Computed values

Crystal & Case & Functional & Remark & Ionization potential [eV] \\
\hline
ordered Bi$_2$Te$_{1.5}$Se$_{1.5}$ & two-dimensional crystal & DFT (PBE) & - & 5.7 \\
Zr$_3$Se$_5$S & two-dimensional crystal & DFT (PBEsol) & - & 5.7 \\
Ge5SnO6 & sheet & HSE06@PBE & doubtful & 6.1 \\
CuNiO4 & sheet, +2% biaxial strain in its plane & DFT (r2SCAN) & - & 8.0 \\
MoSeTe & two-dimensional crystal, under an in-plane biaxial strain of +2.4% & DFT (r2SCAN) & doubtful & 5.7 \\
Bi$_2$Te$_2$Se & two-dimensional crystal, under an in-plane biaxial strain of -1% & r2SCAN+D3(BJ) & - & 5.5 \\
ZrSn2S3Se3 & sheet, on the lattice of TiSn2S3Se3 & DFT (PBEsol) & doubtful & 5.9 \\
Bi$_2$Te$_3$ (bismuth(III) telluride) & two-dimensional crystal, under an in-plane biaxial strain of +1.5% & HSE06+D4 & - & 5.9 \\